Computed values

GaAs(110) slab, initially bare, with O surface coverage of 8.9 atoms per square nanometre, reaction O(g) → O(surface), surface area of 1.35 nm² per cell by r²SCAN+rVV10 (remark: this method missed its lab check on metals; a rebuilt layer, which a real surface needn't reach) → mean reaction energy between zero coverage and this coverage -5.42 eV
3C-SiC (space group #216), vacancy-mediated aluminum diffusion on the silicon sublattice, path: the lowest for long-range travel, charge -1 by HSE06 (remark: a change of spin could lower the barrier; the pair may not be bound; not checked against measurements) → migration energy 5.35 eV, pressure derivative of the migration barrier, dE_m/dP 11.6 Å³, biaxial strain sensitivity of the activation energy for migration, (001) plane, tension positive, signed minimum over orientations -352 meV/%, maximum ∂Em/∂ε_biax over orientations, (001) plane, tensile strain positive 29 meV/%, lowest (signed) strain coefficient of the migration energy among orientations, under uniaxial tension along [110] -192 meV/%, (∂Em/∂ε)_max over orientations, uniaxial stress along [110], tension positive 46 meV/%
amorphous Ga2O3, O atom (bonded to 3 Ga; 2.49 Å from the defect) at an O vacancy holding one H (charge +1; as H on metal; the missing O was bonded to 3 Ga; nearest metals Ga at 1.8 Å, Ga at 2.1 Å, Ga at 2.4 Å, Ga at 3.2 Å and Ga at 3.5 Å) by r2SCAN (remark: such values missed their lab check; a learned potential made the glass) → nuclear quadrupole coupling constant C_Q of ¹⁷O 6.53 MHz, EFG tensor asymmetry 0.41
hydroxylated monoclinic HfO2(-111), with 2.3 terminal OH and 2.3 bridging OH per nm², reaction O-H* + O-SiH2(NEt2)* → (O)2SiH2* + HNEt2 (later ligand exchange; following O-H* + SiH2(NEt2)2 → O-SiH2(NEt2)* + HNEt2; the grafted Si is bonded to one O of the surface), in-plane supercell area of 1.31 nm² by r²SCAN+rVV10 (remark: other bonds change too) → change in the supercell dipole moment along the outward surface normal from the pre-reaction surface to the TS 0.06 e Å, ε_HOMO of the product slab relative to the vacuum level after removal of any volatile product -6.86 eV, lowest unoccupied eigenvalue of the final-state slab (E_vac = 0, any gas-phase product removed) -2.24 eV, change in outward dipole moment per cell from the pre-reaction to the post-reaction surface (any gaseous product removed) -0.22 e Å
fluorinated rutile SnO2(110) slab with 9.3 surface F per nm², reaction Sn(OiPr)4* → Sn vacancy + Sn(OiPr)4(g) at a top Sn atom (originally bonded to 5 O and 1 F), surface area of 1.29 nm² per cell by HSE06-D3(BJ)//r²SCAN+rVV10 (remark: not checked against measurements; a state may be metastable; crowded by its periodic images; sensitive to the slab's thickness) → ΔE_des of the etch product 3.08 eV
the aqueous cleavage of the Hf-O bond of Hf(OH)3-OHf(OH)3 (a cluster model of HfO2) by HO2⁻ (keeping its O-O bond), 3 further explicit waters, etchant at 1 mol/L, a path on which the metal first binds the new group by B3LYP-D4/C-PCM (remark: this method missed its lab check; the metal has fewer neighbors than in many solids, so may react far more easily than its film; the metal may hold too few waters; ωB97M-V's barriers on metals are below measured ones; forms with a further bridge, which can be much lower, were left out) → free-energy increase ΔG at 25 °C between the two states identified by ωB97M-V as setting the barrier 37.4 kJ mol⁻¹
α-Al2O3, zinc-hafnium pair (Zn_Al–Hf_Al), charge -1, spin 1/2, about C1 symmetry, nucleus: O with 3 Al at 1.82 to 1.94 Å and 1 Hf at 2.08 Å, 2.08 Å from the atom with the most spin by r²SCAN on HSE06 geometries (remark: in a test radical the isotropic part was over 25% off the all-electron value) → isotropic hyperfine interaction with the oxygen-17 nucleus -3.09 MHz, ¹⁷O anisotropic HFCC A_aniso (A∥ = A_iso + 2A_aniso) -5.45 MHz
amorphous indium gallium oxide with an atomic In:Ga ratio of 1:5, O atom (bonded to 3 Ga; 3.12 Å from the defect) at interstitial H (charge -1; as H on metal; nearest metals Ga at 1.7 Å, Ga at 1.8 Å, Ga at 2.7 Å, Ga at 3.2 Å and Ga at 3.2 Å) by HSE06 on r²SCAN geometries (remark: such values missed their lab check; a learned potential made the glass; usually not the lowest form at this charge) → nuclear quadrupole coupling constant C_Q of ¹⁷O 4.26 MHz
polar orthorhombic (Pca21) ZrO2 with Mg on 6.25% of the cation sites and Mo on 6.25% of the cation sites, zero stress, single Zr28Mg2Mo2O64 SQS, homogeneous polarization switching via Pbcm, O ions crossing the cation planes by HSE06 on r²SCAN+rVV10 geometries → theoretical VBM–CBM gap (at the transition state) 3.22 eV
non-crystalline In–Ga–Zn oxide with [In]:[Ga]:[Zn] = 1:4:1, O atom (bonded to 3 In and 1 Ga at 1.91 to 2.41 Å), pristine, quenched model 4 by LAK on r²SCAN geometries (remark: such values missed their lab check; a learned potential made the glass) → nuclear quadrupole coupling constant C_Q of ¹⁷O -1.92 MHz
the reaction SiCl2CH3* → SiClCH3* + Cl* on Sc/Si-terminated ScSi(010) (axes c < a < b) by harmonic transition-state theory on rev-vdW-DF2 (remark: this method missed its lab check on barriers; no saddle was found on the path; a reactant or product has no intact minimum; further bonds break past the saddle) → log₁₀ of the forward rate constant kf (s⁻¹) at 200 °C 12.9, log₁₀ of the forward rate constant kf (s⁻¹) at 300 °C 13.0, log₁₀ of the forward rate constant kf (s⁻¹) at 400 °C 13.1
ZB InP, bismuth-for-indium substitution (Bi_In), overall spin moment 0 μB when the defect charge is +2, 1 μB when it is +1 by DD-r²SCAN (remark: such values missed their lab check) → luminescence band width at 0 K for capture of an electron by the defect with charge +2 0.18 eV
amorphous In-Ga-Zn oxide (In:Ga:Zn = 1:1:4), In atom (with a share of the trapped electrons; neighbours O at 2.07, 2.12, 2.30 and 2.40 Å; nearest metal In at 2.75 Å; 2.91 Å from the defect) at interstitial H (charge -1; as a hydroxyl; nearest metals Zn at 2.5 Å, In at 2.6 Å, Zn at 2.9 Å, In at 2.9 Å and Zn at 3.4 Å) by LAK on r²SCAN geometries (remark: such values missed their lab check, which had only other elements; a learned potential made the glass; metals trap two of the electrons, and in HSE06 such forms are almost never as stable as charge +1; includes a lasting rearrangement of the glass) → C_Q(¹¹⁵In) -342 MHz, EFG tensor asymmetry 0.45
clean Cu(110) single-crystal surface, ordered monolayer of the thiol C6H6S (R-SH → RS* + ½ H2, R = phenyl), molecular coverage 3.19 nm⁻², 2 per periodic cell by rev-vdW-DF2 (remark: this kind of calculation missed its lab check; without the metal adatoms that real thiolates bind; such tilts were far too large; a ring has leant over, and binds through its carbons) → average tilt of the tails away from the perpendicular to the surface 64.5 deg
ordered Hf0.5Zr0.5O2 (space group #7), magnesium-carbon pair (Mg_Hf–C_O), polar orthorhombic phase, Hf and Zr in alternate (001) planes, charge +1, spin 1/2, on the O site with 2 Hf and 1 Zr at a mean 2.11 Å, about C1 symmetry, nucleus: Zr with 7 O at 2.10 to 2.30 Å, 2.98 Å from the atom with the most spin by r²SCAN on HSE06 geometries (remark: this charge is never the stable one; the isotropic part lacks core polarization; in a test radical the isotropic part was over 25% off the all-electron value) → ⁹¹Zr dipolar hyperfine term T (A∥ = a_iso + 2T) -1.88 MHz
clean Nb(110) single-crystal surface, ordered monolayer of the phosphonic acid C12H27O3P (R-PO(OH)2 → RPO3H* + ½ H2, R = dodecyl), molecular coverage 4.34 nm⁻², 1 per periodic cell by rev-vdW-DF2 (remark: this kind of calculation missed its lab check; such changes were mostly too negative) → ΔΦ -2.31 eV
the reaction Si3H8* → SiH3SiHSiH3* + H* on Si-terminated Mo3Si(110) precovered with 14.8 F per nm², 1.35 nm² cell by rev-vdW-DF2 (remark: this method missed its lab check on clean surfaces' barriers; the surface itself rearranges; counts from the reactant's rearranged layer; may include a further rebuilding of the surface; it binds differently on the clean surface) → change in transition-state energy from the clean surface, with both energies relative to the gas 2.38 eV
Al2O3/GaN(0001), N atom (bonded to 3 N at 1.52 to 1.54 Å; 0.2 Å from the defect's centre; 6.0 Å into the GaN from the interface at the Ga face (0001) of GaN) at a Ga vacancy (charge +3; 6.1 Å into the GaN from the interface at the Ga face (0001) of GaN) in a stack by PBEsol ΔSCF on HSE06 geometries (remark: atoms' shifts narrowly missed their lab check; one small model of the interface; the glass has partly ordered; atoms move off their sites) → N 1s binding energy shift with respect to the same atom without the defect 4.74 eV, initial-state part of the defect-induced N 1s BE shift (same atom, with vs. without the defect) 4.69 eV, final-state relaxation contribution to the N 1s BE shift vs. the same atom with no defect 0.05 eV
monoclinic ZrO2 (space group #14), silicon-niobium pair (Si_Zr–Nb_Zr), charge 0, spin 1/2, about C1 symmetry, nucleus: O with 1 Nb at 2.00 Å and 2 Zr at 2.11 to 2.19 Å, 2.0 Å from the atom with the most spin by DD-PBE0 on HSE06 geometries → isotropic hyperfine interaction with the oxygen-17 nucleus 3.39 MHz, ¹⁷O anisotropic HFCC A_aniso (A∥ = A_iso + 2A_aniso) -4.47 MHz, ¹⁷O NQCC -1.59 MHz, site spin magnetisation (Voronoi-cell integration) 0.034 electrons
TiSi (space group Pnma), W migration by the interstitial mechanism, axes b < c < a by PBEsol on r²SCAN geometries (remark: not checked against measurements) → energy of the true interstitial relative to the lowest-energy configuration, in which it occupies a host site 0.78 eV
RhAl (space group Pm-3m), Mo on Al's site by PBEsol on r²SCAN geometries (remark: not checked against measurements) → Mo impurity formation energy, referenced to bulk Mo and bulk Al 3.69 eV
La2O3 in the amorphous state, reaction La-O + H2 → La-H + H-O of one molecule with one La-O bond, at one 2.31 Å bond picked as typical, with the attacked La bonded to 5 O, and the leaving O to 4 La at angles of 98°, 103° and 124° to the bond, with the molecule beside it, before it reacts by r²SCAN+rVV10 (remark: a learned potential made the glass; other bonds change too) → leaving-group distance d(La–O_lg) at the attacked La 2.32 Å, La–H attack distance (target atom to the attacking atom of the molecule) 2.64 Å, attacking hydrogen–transferred hydrogen separation 0.76 Å, r(leaving O···transferred H) 2.09 Å
(101) surface of α-cristobalite SiO2 with 4.9 F/nm², ligand transfer F* + Si(CH3)3(OCH3) → OCH3* + SiF(CH3)3, which hands OCH3 to a top Si atom (originally bonded to 3 O and 1 F), surface area of 1.63 nm² per cell by r²SCAN+rVV10 (remark: this method missed its lab check on barriers; a higher saddle may lie on the way) → reaction barrier with respect to the adsorbed reactant 1.13 eV, ΔETS (relative to the separated reactants) 0.67 eV, backward barrier from the adsorbed product state 1.28 eV, Ea,overall (largest rise from any state to a later one, incl. desorption) 1.13 eV
amorphous In-Zn oxide (In:Zn = 1:2), metal atom (of those within 4 Å) whose 1s level changes most at an O vacancy (charge +2) by LAK ΔSCF on r²SCAN geometries (remark: not checked against measurements; a learned potential made the glass; some sites include a lasting rearrangement of the glass) → 1-sigma scatter of the Zn 2p core-electron binding energy shift (ΔCEBE) across 22 sites where the atom concerned is zinc 0.35 eV
reaction MoH2Cp2* → MoH2(cyclo[CCHCHCHCH])(Cp)* + H* on Mo(321) precovered with 10.8 O per nm², in-plane cell area 1.67 nm² by r²SCAN+rVV10//rev-vdW-DF2 (remark: the same calculation in rev-vdW-DF2 missed its lab check on clean surfaces' barriers; an adsorbate's ring lies on the surface, and has nearly left its metal; an adsorbed state may be short-lived; it may split as it lands; the barrier may be too low, as DFT didn't follow the whole path; the path may rise further; only an estimate, as no saddle converged) → forward activation barrier from the adsorbed reactant 0.45 eV
Mn_2 on fully CH3-terminated Si(111) (one CH3 on each top Si atom), most stable structure located, not reacted with the substrate by r²SCAN+rVV10 (remark: this method missed its lab check; may include a change of the surface itself; an atom lies within the surface; rests on an intact structure that is metastable against reacting with the surface) → per-atom atomisation energy of the adsorbed cluster into gas-phase atoms, leaving the clean slab 1.15 eV
bixbyite In2O3 (space group #206), oxygen-silicon pair (O_i–Si_In), charge +1, C1 symmetry, local vibrational mode: the 5th highest of 5 found about its light atoms by r2SCAN (remark: may lie within the host's longitudinal optical band) → fractional contribution of the defect's silicon atom to the kinetic energy of the mode 0.04
one Si atom on defective freestanding ML h-BN (single V_B) by transition-state theory on RPBE-D3(0) on r²SCAN+rVV10 geometries (remark: not checked against measurements; only between two bound sites, not for getting free; leaving the opening costs more; rough, by a factor of ten or more; no tunnelling) → log10 of the jump frequency in s⁻¹ from the landing site over the through-membrane barrier at 25 °C -26.7, log10 of the jump frequency in s⁻¹ from the landing site over the through-membrane barrier at 400 °C -4.6
Pca2_1 Hf0.5Zr0.5O2 (001) slab in vacuum (6 cation layers), c-axis polar, Hf and Zr planes alternating, (1×2) cell, 2 OH⁻ adsorbed at the positive polar face and 2 H⁺ at the negative polar face, 2 Dy substituted for Hf and 1 O vacancy in each 53 Å² cell, dopants in the first cation layer of the positive polar face by PBEsol on r²SCAN+rVV10 geometries (remark: the same calculation in r2SCAN+rVV10 missed its lab check; includes a lasting rearrangement of the host; includes the doped film's leaving its phase with the dopants in the middle; includes a move of the O vacancy to the surface with the dopants in the middle) → E_seg(Dy) vs. slab center, negative means segregation is favored 0.147 eV per Dy
amorphous indium gallium oxide with an atomic In:Ga ratio of 3:1, O atom (bonded to 4 In; to 3 In without the defect; 3.75 Å from the defect) at interstitial H (charge -1; as a hydroxyl; nearest metals Ga at 2.4 Å, In at 2.4 Å, In at 2.5 Å, In at 2.7 Å and In at 3.5 Å) by r2SCAN (remark: such values missed their lab check; a learned potential made the glass; metals trap two of the electrons, and in HSE06 such forms are almost never as stable as charge +1; includes a lasting rearrangement of the glass) → nuclear quadrupole coupling constant C_Q of ¹⁷O 4.01 MHz, EFG tensor asymmetry 0.58
2×1-reconstructed Ge(100) slab with both atoms of every dimer singly H-terminated, Sn atom (in C6H18N3Sn; bonded to 3 N, and to Ge of the surface) of the adsorbed product of the step Ge-H* + Sn(NMe2)4 → Ge-Sn(NMe2)3* + HNMe2, surface concentration Γ = 0.78 nm⁻² by HSE06 ΔSCF on r²SCAN+rVV10 geometries (remark: not checked against measurements; the product may have lower forms) → Sn 3d5/2 BE shift referenced to Sn bonded to 4 N in the free tetrakis(dimethylamino)tin molecule -1.41 eV
Li-substituted CdTe (F-43m, 1.56% Li occupancy on the Cd site, 2.3×10²⁰ cm⁻³), periodically repeated neutral impurity, at the pure host's r2SCAN+rVV10 lattice constants, SOC not included by TASK on r²SCAN geometries (remark: not checked against measurements) → host-core-aligned shift of the valence band maximum (VBM) with doping 0.019 eV, spectral weight retained by the valence band edge 98 %, atom-projected weight of Li at the valence band edge EV 0.1 %, doping-induced conduction band edge shift (aligned at the host cores) 0.045 eV, retained spectral weight at the conduction band minimum (CBM) 98 %, fraction of the conduction band edge state on lithium 0.1 %